Calculated properties

- Ge$_2$Sn$_3$SiN$_8$ (C2): GGA-PBEsol volume 12.7 Å³ per atom
- GaAlAsP (I2$_1$2$_1$2$_1$): r²SCAN volume 21.6 Å³ per atom